Computed values

[r²SCAN] Y₂RhIr (space group P4/mmm, tetragonal): C_abs/V of a small sphere in water (400–700 nm) = 25 μm²/μm³, C_abs/V of a small sphere in water (700–1350 nm) = 5.2 μm²/μm³
[r2SCAN+rVV10] Cs₃Sr₂PaTe₆ (space group C2/m, monoclinic): distance to the convex hull = 0.0 meV atom⁻¹, cohesive energy of the solid = 3.88 eV/atom, mass density = 5.14 g/cm^3, formation enthalpy with spin-orbit coupling = -1.543 eV/atom
[r²SCAN] TaPtCuZn (space group F-43m, cubic): wavelength of the dip in R(λ) = 650 nm, reflectivity at the dip wavelength = 53 %
[r²SCAN] RaSrLuBiO₆ (space group Pc, monoclinic): modulus of the bismuth nuclear quadrupole coupling e²Qq/h = 20.4 MHz, highest Bi NQR frequency = 3.22 MHz
[r²SCAN] WRh₂Ir (space group Cmcm, orthorhombic): product of resistivity and electron mean free path along the least favourable axis = 13.3 ×10⁻¹⁶ Ω m²
[r²SCAN] Y₃Zr₂TaN₆ (space group C2/m, monoclinic): density of electronic states at εF = 0.27 per eV per atom
[r2SCAN+rVV10] C24H26N4O14Zn (space group P-1): 2p-projected electron count per N site in the occupied bands = 2.2, N 2p-band center vs. VBM (occupied states) = -7.47 eV, 1s-projected electron count per H site in the occupied bands = 0.6, H 1s-band center vs. VBM (occupied states) = -6.13 eV, 3d-projected electron count per Zn site in the occupied bands = 10, Zn 3d-band center vs. VBM (occupied states) = -3.84 eV
[r²SCAN] EuIn₂ (space group P6₃/mmc, hexagonal): free-carrier plasma frequency = 1.69 eV, rms electron group velocity at EF = 4.58 ×10⁵ m/s, ρ·λ = 81.8 ×10⁻¹⁶ Ω m², smallest intraband plasma frequency = 1.26 eV, maximum plasma frequency = 1.87 eV, ρλ product along the best axis = 67.5 ×10⁻¹⁶ Ω m²
[GW (G₀W₀@r2SCAN)] InMoO4 (space group P-3m1): computed Eg^dir = 5.66 eV, quasiparticle weight at the valence band maximum = 0.79, Z(CBM) = 0.78, computed band gap with SOC = 5.49 eV, computed direct gap Eg,dir with spin-orbit coupling included = 5.65 eV
[r²SCAN] Ta2CuAu (space group Pmm2): volume = 16.3 Å³/atom
[r²SCAN] Cu4Te5O12Cl4 (space group P4/n): ΔE to next VB (same spin) = 0.00 eV
[r2SCAN+rVV10] C₆S₄I₄ (space group P-1, triclinic): dNN(C–C) = 1.34 Å, closest C–S contact distance = 1.74 Å, closest C–I contact distance = 2.07 Å
[r2SCAN+rVV10] Ca₈SnN₂ (space group Immm, orthorhombic): mean Bader basin volume V_Bader of Ca = 20.7 Å^3, mean Bader basin volume V_Bader of Sn = 62.7 Å^3, mean Bader basin volume V_Bader of N = 21.6 Å^3
[r2SCAN+rVV10] Tl₂Cu₂PuSe₄ (space group C2/m, monoclinic): computed band gap with SOC = 0.00 eV
[r²SCAN] SrCu2Si2 (space group I4/mmm): Re εr at 633 nm wavelength = 0.66, imaginary part of the relative permittivity at 633 nm = 8.2
[r2SCAN+U+rVV10 shifted to the HSE06 gap] NaTiSnCl₆ (space group C2/c, monoclinic): long-wavelength index of refraction = 1.98, electronic part of the relative permittivity (εel) = 3.90, real part of the complex refractive index at 589 nm = 2.07, birefringence in the long-wavelength limit = 0.025, birefringence Δn at 589 nm = 0.034, absorption threshold for vertical transitions at α = 1 μm⁻¹ = 2.65 eV
[r²SCAN] SrPdZn₄ (space group Pmma, orthorhombic): formation energy from the elements = -0.32 eV/atom
[r2SCAN+U] BiCu2F6 (space group P-1): mean atoms-in-molecules (AIM) charge on Bi = 2.28 e, mean atoms-in-molecules (AIM) charge on Cu = 1.13 e, mean atoms-in-molecules (AIM) charge on F = -0.76 e
[r²SCAN] CaY₂SnO₆ (space group R3, rhombohedral): computed direct gap Eg,dir with spin-orbit coupling included = 4.47 eV
[r2SCAN with spin–orbit coupling] CsRb2TeF (space group P4/mmm): SO split-off energy = 0.68 eV, magnitude of the valence-band spin splitting = 0.00 meV, linear spin-splitting coefficient for holes = 0.00 eV Å, conduction-band spin splitting = 0.00 meV, CB spin-splitting coefficient α = 0.00 eV Å
[r2SCAN+rVV10] AsS (space group P2₁2₁2₁, orthorhombic): Pugh's ductility index (B/G) = 1.79, compressional wave velocity = 2.24 km s⁻¹, sound velocity vT (shear mode) = 1.27 km s⁻¹, average elastic wave velocity vm = 1.41 km s⁻¹, Debye temperature θD = 139 K, amorphous limit of the lattice thermal conductivity = 0.29 W/(m K)
[r²SCAN] TaVRh₂ (space group P4/mmm, tetragonal): volume = 14.7 Å³/atom
[r2SCAN+rVV10] MnCrSe₄ (space group P2/m, monoclinic): free-carrier plasma frequency = 3.07 eV, rms electron group velocity at EF = 4.77 ×10⁵ m/s, ρ·λ = 26.2 ×10⁻¹⁶ Ω m², smallest intraband plasma frequency = 2.47 eV, maximum plasma frequency = 3.47 eV, ρλ product along the best axis = 20.1 ×10⁻¹⁶ Ω m²
[r2SCAN+U] Fr2KCrF6 (space group Fm-3m): local magnetic moment on Cr = 2.42 Bohr magnetons